With r²SCAN on HSE06 geometries, we obtain for Se on As's site next to interstitial H in zinc-blende GaAs (F-43m) (charge +1, spin 1/2, about C3v symmetry, nucleus: As with 4 Ga at 2.42 to 2.45 Å, 4.61 Å from the atom with the most spin, mean of 3 alike) (remark: this charge is never the stable one) a quadrupole coupling constant e²qQ/h of ⁷⁵As of -10.0 MHz and a spin density integrated over the atom's Voronoi cell of 0.036 electrons.